Simulation summary

amorphous InGaZnO4 of low density (5.24 g/cm³), O atom (neighbours Zn at 1.84 Å (which has 3 O), Ga at 1.86 Å (4 O), Zn at 1.90 Å (4 O); 3.05 Å from the defect) at an O vacancy (charge +2; the missing O was bonded to 2 Ga and 1 Zn; nearest metals Zn at 2.8 Å, Ga at 3.0 Å, Ga at 3.1 Å, Ga at 3.1 Å and Zn at 3.1 Å) | r²SCAN (remark: such values missed their lab check; a learned potential made the glass; includes a lasting rearrangement of the glass) | ¹⁷O quadrupole coupling constant (C_Q): 6.14 MHz | electric-field-gradient (EFG) asymmetry η: 0.26
silicon dioxide, lattice O atom given an initial recoil energy, α-quartz form, 0 K, 180-atom system, one knock-on event transferring 22.6 eV in the [0.45 0.55 -1 -0.62] direction to an atom with 2 bonded Si neighbours, aimed 48° away from one, initial line of flight missing the O site 4.5 Å ahead by 0.6 Å | RPBE on r²SCAN geometries (remark: not checked against measurements) | trajectory maximum of E_pot − E_pot(perfect crystal): 15.62 eV
Si(100)-2×1 with the dangling bond of every dimer atom saturated by one Cl, etch step (*Si)2(*SiCl)Si• + CH3F(g) → (*Si)2(*SiCl)SiF + CH3(g) (the dangling bond taking F from CH3F), lateral cell size: 1.18 nm² | HSE06-D3(BJ)//r²SCAN+rVV10 (remark: its k-points omit Γ, so the gap may be too wide) | calculated thin-slab energy gap before the reaction step, taking surface states into account: 1.48 eV | vacuum-aligned HOMO level of the starting slab: -6.32 eV | lowest unoccupied level of the slab relative to the vacuum level before reaction: -4.84 eV | calculated post-step slab gap (thin slab, incl. surface states, free of gaseous products): 1.95 eV | highest occupied orbital energy ε_HOMO of the slab relative to E_vac (post-step, any volatile product removed): -6.61 eV | lowest unoccupied eigenvalue of the reacted slab, referenced to the vacuum level, with no gas-phase products present: -4.66 eV
H-transfer step from adsorbed CH3C(C)C(C)CH2 to the Ru(0001) surface, CH3C(C)C(C)CH2* → CH2C(C)C(C)CH2* + H* | r²SCAN+rVV10//rev-vdW-DF2 (remark: not checked against measurements) | ΔE of reaction with adsorbates at infinite separation: -0.12 eV
amorphous HfO2 with 6.7 OH per 100 Å² of surface, FC6H4NH2 adsorbed, 1.19 nm² periodic slab model | ωB97M-V//r²SCAN+rVV10 (remark: not checked against measurements; one patch of a glass that a learned potential made) | energy of molecular adsorption, with negative values meaning bound: -1.51 eV
RhCl2* dissociation to RhCl* + Cl* on Si/Rh(111) with 15.9 Si atoms/nm², periodic surface cell of 1.01 square nanometres | harmonic transition-state theory on r²SCAN+rVV10//rev-vdW-DF2 (remark: the same calculation in rev-vdW-DF2 missed its lab check on clean surfaces' barriers; the slab's lower magnetic state isn't used) | log10 of the reverse rate constant in s⁻¹ at 300 °C, per site at unit coverages: 9.1
Sb_Mo in the first atomic plane of stepped Mo(321) | BEEF-vdW on rescaled rev-vdW-DF2 geometries (remark: the same calculation in rev-vdW-DF2 missed its lab check on pure metals) | ΔE for host + SbH3(g) → host with Sb in place of one Mo + 3/2 H2(g) + Mo(s): -3.74 eV | impurity segregation energy, E(this site) − E(same site type 4.0 Å deep): -3.23 eV
bare Cu(111) slab, C atom (bonded to N, and to 3 Cu of the surface) of intact adsorbed CN, adsorption density 1.14 nm⁻² | RPBE ΔSCF on r²SCAN+rVV10 geometries (remark: not checked against measurements) | C 1s chemical shift from carbon bonded to 4 H in the free CH4 molecule, vacuum-referenced by adding the adsorbate-free surface's work function: -2.25 eV